ThPd2Si2 (I4/mmm, no. 139) was studied in r²SCAN, where its bulk modulus equals 155 GPa. Within r²SCAN, Mo3Zn2N (P4132, no. 213) is found to have a bulk modulus of 242 GPa. Within r2SCAN+U, tetragonal zircon BiVO4 (I41/amd, no. 141) is found to have a bulk modulus of 125 GPa. Experiment gives BiVO4 (C2/c) a bulk modulus of 150 GPa. Within r2SCAN+rVV10, In4Ga3O9(AsO4) (R-3) is found to have a bulk modulus of 175 GPa.